With r²SCAN+D3(BJ), we obtain for the neutral Cu vacancy (VCu) (site 2 of 2) in orthorhombic Al4Cu3AgTi4 in Amm2 (36 atoms per supercell, pure elements as reference) a defect formation enthalpy ΔH_f of 1.7 eV. With DFT-PBEsol, we obtain for a neutral S vacancy in ThS2 in Fm-3m (48-atom cell, S-rich) a defect formation enthalpy ΔH_f of 4.1 eV. With r²SCAN+SOC, we obtain for neutral Ar at an interstitial site (Ar_i) in tetragonal AlZr2Mg in P4/mmm (36 atoms per supercell, pure elements as reference) (remark: doubtful: it includes the strain energy of another functional's geometry) a defect formation enthalpy ΔH_f of 5.6 eV. Calculations on a neutral Mg-on-In antisite (MgIn) in hexagonal In2Mg3Ca3 in P-62m (24 atoms per supercell, pure elements as reference) with DFT-HSE06 (remark: doubtful: it includes the strain energy of another functional's geometry) yield a defect formation enthalpy ΔH_f of 0.9 eV. With PET-MAD-S 1.6 (machine-learned potential), we obtain for the neutral Te vacancy (VTe) (site 1 of 2) in orthorhombic ordered Hg0.5Zn0.5Te in Pna2_1 (32 atoms per supercell, pure elements as reference) a defect formation enthalpy ΔH_f of 2.1 eV. Calculations on a neutral Cu-on-Ag antisite (CuAg) (site 1 of 4) in triclinic CuAg7 in P-1 (supercell of 24 atoms, under copper-rich conditions) with PET-OMat-S (machine-learned potential) yield a defect formation enthalpy ΔH_f of 0.4 eV. With DFT-PBEsol, we obtain for a neutral Al-on-Cu antisite (AlCu) in triclinic Al9Cu2Pt4 in P-1 (30 atoms per supercell, pure elements as reference) a defect formation enthalpy ΔH_f of 1.3 eV. Calculations on a neutral Y-on-Pt antisite (YPt) (site 4 of 4) in trigonal Pt8Y3Ca in P3m1 (36 atoms per supercell, pure elements as reference) with DFT-HSE06 (remark: doubtful: it includes the strain energy of another functional's geometry) yield a defect formation enthalpy ΔH_f of 0.9 eV.